DFT results

| Compound | Case | Functional | Remark | Lower-bound log₁₀ uptake-rate ratio, TiN(100)/SiO2, at 150 °C | Lower-bound log₁₀ uptake-rate ratio, TiN(100)/SiO2, at 250 °C | Lower-bound log₁₀ uptake-rate ratio, TiN(100)/SiO2, at 350 °C | Upper limit of log10 of the uptake rate on TiN(100) over that on SiO2 at 150 °C | Upper limit of log10 of the uptake rate on TiN(100) over that on SiO2 at 250 °C | Upper limit of log10 of the uptake rate on TiN(100) over that on SiO2 at 350 °C |
|---|---|---|---|---|---|---|---|---|---|
| clean TiN(100) vs. a-SiO2 with 4.1 OH/nm² | initial uptake of Mo(C6H6)2 after the inhibitor aniline (100 Pa; a full layer wherever it stays), at 10 Pa precursor | transition-state theory on optB88-vdW//r2SCAN+rVV10 (no better than guessing on published processes) | r2SCAN+rVV10 missed its lab check on sticking probabilities; first steps on ideal surfaces, not a film's selectivity; one patch of a glass that a learned potential made; the limits are for a further step that takes 1 s or no time; the slab has a lower form; this approach missed its lab check on selectivity; uptake on SiO2 may be too low; uptake on TiN(100) is rough | -45.5 | -37.1 | -31.1 | -42.1 | -31.4 | -24.1 |